compound; case; method; remark; result
the gas-phase protolysis MoF6 + CH3SH → Mo(CH3S)F5 + HF; -; ωB97M-V//ωB97X-D3(BJ); this method missed its lab check on activation energies; activation enthalpy at 298 K (from separated reactants, singlet path) 63.3 kJ/mol
clean TiN(100); ordered monolayer of the sulfonic acid C8H18O3S (R-SO3H → RSO3* + ½ H2, R = octyl), 4.48 molecules per nm², 2 per cell; rev-vdW-DF2; "this kind of calculation missed its lab check; such changes were mostly too negative"; change in work function on coating 0.73 eV
the transition state for diffusion of O into the Pd(111) surface; the most weakly bound atom of an adsorbed layer of 10.1 O atoms/nm² (6 per cell), with the others left on the surface, between its most stable site on the surface and that up to 2.15 Å deep; rev-vdW-DF2; "the highest saddle may be that of a move along the surface; the saddle leads to a state with another adatom moved"; "height of O above the clean surface's top atoms 1.35 Å; distance from O to the nearest Pd 1.94 Å; distance from O to the nearest other O of the layer 2.66 Å; Bader charge of O -0.62 e"
amorphous In-Ga-Zn oxide (In:Ga:Zn = 1:2:1); "Zn atom (bonded to 4 O; 3.28 Å from the defect) at interstitial H (charge -1; as H on metal; nearest metals Ga at 1.6 Å, Ga at 2.7 Å, Zn at 2.7 Å, Zn at 3.0 Å and Zn at 3.3 Å)"; LAK on r2SCAN geometries; "such values missed their lab check; a learned potential made the glass; usually not the lowest form at this charge"; quadrupole coupling C_Q of ⁶⁷Zn 41.9 MHz
m-zirconia; complex of an yttrium atom occupying a zirconium lattice site and a fluorine atom occupying an oxygen lattice site, charge -1, spin 1/2, on the O site with 3 Zr at a mean 2.09 Å, about C1 symmetry, nucleus: Zr with 7 O at 2.05 to 2.29 Å, 5.71 Å from the atom with the most spin; HSE06 hybrid DFT; not checked against measurements; "quadrupole coupling eQVzz/h of ⁹¹Zr -25.0 MHz; field-gradient asymmetry η 0.20"
splitting of adsorbed H₂ into 2 adsorbed hydrogen atoms on the ruthenium (0001) surface carrying 9.8 NH species per square nanometer; 1.02 nm² cell; harmonic transition-state theory on rev-vdW-DF2; "this method missed its lab check on clean surfaces' barriers; the layer rearranges into a higher form than its reference, and a lower one may exist; getting through the layer probably has a higher barrier"; "log10 of the forward rate constant in s⁻¹ (200 °C) 10.4; log10 of the forward rate constant in s⁻¹ (300 °C) 10.5; log10 of the forward rate constant in s⁻¹ (400 °C) 10.5; log10 of the backward rate constant in s⁻¹ (300 °C, per site at unit coverages) 10.2; log10 of the reaction probability per collision from the gas (300 °C, if the layer doesn't block it) -2.1"
ethanoic acid adsorbed on the clean (110) face of IrO₂; coverage 0.83 per nm², intact; vdW-DF2; "the same calculation in r2SCAN+rVV10 missed its lab check; the thin slab distorts; at best metastable, as a reacted form is lower in r2SCAN+rVV10"; adsorption energy (negative if bound) -1.57 eV
F dopant on the O sublattice at the (213̄0)-plane 180° domain wall in wurtzite ZnO; an IDB* with a kink every 2½ cells, whose step moves those kinks, charge +1, one defect per 89 Å² of wall; HSE06 on r2SCAN+rVV10 geometries; "not checked against measurements; uncorrected for its images' field, which can attract the wall"; "binding energy to the wall (positive if they attract) 0.144 eV; size of its energy difference between the two domains 0.003 eV"
an O vacancy near the interface of amorphous HfO2 on amorphous Al2O3; 1.9 Å into the amorphous Al2O3 from interface 1; r2SCAN meta-GGA; "one site in one model; a lower structure may be missing; the same calculation in HSE06 missed its lab check"; transition level above valence band of amorphous HfO2 (+2/0) 3.12 eV
the aqueous cleavage of the Si-H bond of Si(SiH3)(OH)2-H (a cluster model of silicon) by OH⁻ with N(CH3)4⁺; 3 further explicit waters, etchant at 1 mol/L, its parts already together, associative path; ωB97M-V/SMD//B3LYP-D4; this method missed its lab check; "Gibbs energy barrier at 25 °C (largest rise from the reactants or any minimum reached first) 42.1 kJ/mol; log10 of the Eyring rate per bond in s⁻¹ (25 °C, 1 mol/L of preassociated etchant) 5.4"
F adsorbed on clean GaAs(110), coverage 13.3 nm⁻²; removal of one surface atom as GaF3(g), 1.35 nm² cell; rev-vdW-DF2//r2SCAN+rVV10; "not checked against measurements; a rebuilt layer, which a real surface needn't reach; an upper bound"; removal energy (at the easiest site found, with any ligands taken from the surface) 1.76 eV
α-cristobalite SiO2(101) with 4.9 single silanols per nm²; "reaction Zr-O-H* + InMe3 → Zr-O-InMe2* + CH4 (next cycle's ligand exchange; following O-H* + ZrCl4 → O-ZrCl3* + HCl and then O-ZrCl3* + H2O → O-ZrCl2(OH)* + HCl and then O-ZrCl2(OH)* + H2O → O-ZrCl(OH)2* + HCl and then O-ZrCl(OH)2* + H2O → O-Zr(OH)3* + HCl; the grafted Zr is bonded to one O and one OH of the surface), 1.63 nm² cell"; transition-state theory on rev-vdW-DF2//r2SCAN+rVV10; r2SCAN+rVV10 missed its lab check on barriers; "log10 of the rate constant of crossing the barrier in s⁻¹ (from the adsorbed state, 300 °C) 7.7; log10 of the rate constant of crossing the barrier in s⁻¹ (from the adsorbed state, 400 °C) 8.3"